Computed values

| compound | system | theory | remark | C_Q (e²qQ/h) of ¹¹⁵In [MHz] |
|---|---|---|---|---|
| amorphous In-Ga-Zn oxide (In:Ga:Zn = 10:1:1) | In atom (bonded to 5 O; 2.64 Å from the defect) at interstitial H (charge -1; as a hydroxyl; nearest metals In at 2.6 Å, In at 2.6 Å, In at 2.8 Å, In at 2.9 Å and Zn at 2.9 Å) | LAK on r²SCAN geometries | such values missed their lab check, which had only other elements; a learned potential made the glass; metals trap two of the electrons, and in HSE06 such forms are almost never as stable as charge +1; includes a lasting rearrangement of the glass | 231 |